{"compound": "amorphous SiO2 surface carrying 4.1 × 10¹⁴ OH/cm²", "system": "band of the symmetric C-H stretch of CH3 bonded to C (2 modes per cell) at the reacting site before the step O-H* + (O)2Hf(NEtMe)2* → (O)3Hf(NEtMe)* + HNEtMe (earlier: Hf(NEtMe)4 binds at O-H and loses NEtMe as HNEtMe, then the grafted group loses NEtMe as HNEtMe to another O-H), 1.5 nm² cell", "method": "rev-vdW-DF2", "remark": "one small patch, and a learned potential made the glass", "mean bond length ⟨r⟩ of the stretching bonds [angstrom]": 1.103}
{"compound": "β-Si3N4(0001) with 6.0 NH2 and 6.0 NH per nm²", "system": "band of the Si-N stretch of NH2 bonded to Si (mixed with the rock of CH3 bonded to Si; one mode per cell) at the reacting site after the step N-H* + SiMe3Cl → N-SiMe3* + HCl, 1.5 nm² cell", "method": "r2SCAN+rVV10", "remark": "the product may have lower forms", "mean bond length ⟨r⟩ of the stretching bonds [angstrom]": 1.722, "Cartesian spring constant between the bonded atoms along the internuclear axis [eV/Å²]": 20.7, "relative contribution of the named vibration to the band [%]": 39}